First-principles data

compound & space group & case & functional & remark & electron effective mass m* [m_e] & experiment \\
\hline
ordered Al$_{0.5}$In$_{0.5}$GaS$_3$ & R3 & -1.5% axial strain in the [11$\bar{2}$0] direction & PBE+D3 & - & 0.10 & - \\
RbMg$_4$ScAs$_4$ & P2/m & - & DFT-LDA & - & 0.39 & - \\
ordered In$_{0.5}$Ga$_{0.5}$Se & P3m1 & +1.5% (0001) biaxial strain & r2SCAN+D3(BJ) & - & 0.12 & - \\
KCu$_2$NbSe$_4$ & Ama2 & - & GGA-PBE & doubtful & 1.43 & - \\
ordered Ba$_{0.5}$Sr$_{0.5}$Hf$_{0.5}$Ti$_{0.5}$O$_3$ & Pmmm & +1% (100) biaxial strain & r²SCAN & - & 0.73 & - \\
ordered WS$_{1.25}$Se$_{0.75}$ & P3m1 & -1.5% (0001) biaxial strain, out-of-plane dimension fixed & GFN1-xTB (tight binding) & - & 0.84 & - \\
KBiZrTiO6 & Cm, no. 8 & - & r²SCAN & doubtful & 2.20 & - \\
Nb2SnO6 & P-3m1 & - & GLLB-SC & doubtful & 1.66 & - \\
Sr3ReH7 & P63/mmc & - & GLLB-SC & - & 0.95 & - \\
YSc$_2$Al$_2$N$_5$ & R3m & - & GGA-PBE & doubtful: the gap is so narrow that the bands may be inverted & 0.29 & - \\
InAl3O6 & Cm & - & GGA-PBE & - & 0.34 & - \\
GeSiN2O & Cm & - & r²SCAN & - & 0.40 & - \\
HfSi$_3$O$_8$ & C2 & in the unit cell of GeSi$_3$O$_8$ & GGA-PBEsol & - & 0.55 & - \\
SrLa$_2$P$_2$Cl$_2$ & Cc & - & GGA-PBE & doubtful & 1.70 & - \\
titanium orthosilicate (TiSiO$_4$) & I4$_1$md & -0.75% (100) biaxial strain & GGA-PBEsol & - & 1.83 & - \\
bismuth fluoride (BiF$_3$) & Pnma & -4.5% (001) biaxial strain, out-of-plane dimension fixed & GGA-PBE & doubtful & 1.44 & - \\
ordered Sn$_{0.5}$Ge$_2$Si$_{0.5}$N$_4$ & C2/m & - & GGA-PBE & - & 0.18 & - \\
perovskite potassium trifluorozincate & - & -1.5% axial strain in the [001] direction & GGA-PBEsol & - & 0.44 & - \\
ordered Sn$_{0.25}$Ge$_{0.75}$O$_2$ & Immm & +1.6% axial strain in the [010] direction & GLLB-SC & - & 0.26 & - \\
15R-zinc(II) sulfide & R3m & -3% (0001) biaxial strain, out-of-plane dimension fixed & GGA-PBE & - & 0.18 & unstrained ZnS (phase not stated): electron mass = 0.28 m_e (300 K) \\
10H-silicon carbide & P3m1 & +2.4% axial strain in the [1$\bar{1}$00] direction & GFN1-xTB (tight binding) & - & 0.61 & unstrained SiC (α, P63mc): electron mass = 0.6 m_e (averaged effective mass) \\
sodium selenite (Na$_2$SeO$_3$) & P321 & +2.25% (0001) biaxial strain & GGA-PBEsol & - & 1.15 & - \\
ScBN2 & R3m & - & GGA-PBE & - & 1.38 & - \\
YSc$_2$N$_3$ & Cmcm & -1.5% axial strain in the [010] direction & r²SCAN & - & 0.40 & - \\